Au2Cu3 [R-3m]; PET-OMAD-S (machine-learned potential); volume: 14.0 Å³ per atom